Computed values

Calculations on a surface O atom (bonded to H and Si, and to Ta of the adsorbate; donating an H bond to O; level with the adsorbate-free surface's top heavy atom) beside intact adsorbed TaF5 on α-cristobalite SiO2(101) with 4.9 Q³ silanols/nm² (coverage 0.61 per nm²) with r2SCAN+rVV10 yield an oxygen–hydrogen bond length of 0.98 Å, an oxygen–silicon bond length of 1.68 Å, a substrate–adsorbate bond distance d(O–Ta) of 2.22 Å and a d(H···O) of the donated H-bond of 2.10 Å.
With r²SCAN, we obtain for an O atom (bonded to 2 In and 1 Zn; 3.77 Å from the defect) at interstitial H (charge -1; as H on metal; nearest metals In at 1.8 Å, Ga at 2.1 Å, Ga at 2.6 Å, Ga at 2.8 Å and Ga at 2.8 Å) in InGaZnO4 (amorphous, quench rate = 3 K/ps) (remark: such values missed their lab check; a learned potential made the glass; usually not the lowest form at this charge; includes a lasting rearrangement of the glass; the sign means little, as η is near 1) a nuclear quadrupole coupling constant C_Q of ¹⁷O of 4.43 MHz and a quadrupolar asymmetry parameter η_Q of 0.93.
Calculations on CuBe (space group Pm-3m) with r2SCAN with spin–orbit coupling (remark: not checked against measurements) yield a specific Sharvin conductance, (001) plane of 1.14 ×10¹⁵ S/m², a specific Sharvin conductance, (110) plane of 1.16 ×10¹⁵ S/m², a specific Sharvin conductance, (111) plane of 1.23 ×10¹⁵ S/m² and a ballistic conductance per area, mean over all planes of 1.18 ×10¹⁵ S/m².
Calculations on the etch step (*Si)SiBr3 + Br(g) → *Si• + SiBr4(g) (Br• breaking the last Si-Si back bond) on Si(111) with one H on each top Si atom (1.15 nm² cell) with r2SCAN+rVV10 (remark: its electronic state is in doubt; without the halogen atom's spin-orbit coupling) yield a ΔZPE of the transition state relative to the separated reactants of 0.00 eV.